{"formula": "Sb in Ir at 800 °C", "xc": "PBEsol barriers and modes in the five-frequency model", "log₁₀[D_solute/(cm² s⁻¹)]": -21.78}
{"formula": "Tl in Cu at 240 °C and +0.4 GPa", "xc": "PBEsol barriers and modes in the five-frequency model", "remark": "positive pressure is hydrostatic tension", "log₁₀[D_solute/(cm² s⁻¹)]": -19.29}
{"formula": "Sb dissolved in Cu at 355 °C", "xc": "PBEsol barriers and modes in the five-frequency model", "log₁₀[D_solute/(cm² s⁻¹)]": -15.80}
{"formula": "dilute solid solution of antimony in silver held at 390 °C and −1 GPa", "xc": "PBEsol barriers and modes in the five-frequency model", "remark": "positive pressure is hydrostatic tension", "log₁₀[D_solute/(cm² s⁻¹)]": -14.45}